Computed values

1. GeSiS3 (P21/c), sheet, 1 layer: rVV10 ΔEf -0.54 eV atom⁻¹
2. Ba₂O₃Zn (C2/c, monoclinic), Y-on-Ba substitution (site 1 of 2), 1 in every 8 substituted: DD-r2SCANH (remark: doubtful) total spin magnetic moment of the cell 0.500 Bohr magnetons, maximum spin magnetic moment on a single atom 0.096 Bohr magnetons
3. Ga₂LaPd₅Y (P4/mmm, tetragonal), neutral La antisite on the Y site, 36 atoms per supercell, pure elements as reference: hybrid DFT (HSE06) (remark: doubtful: it includes the strain energy of another functional's geometry) E_f 0.02 eV
4. SnGeS2Se2 (Cm): HSE06+D3 (remark: doubtful: differences from other cells or methods may come from unequal k-meshes, smearings or other settings) reciprocal of the direction-averaged inverse hole effective mass 0.579 m_0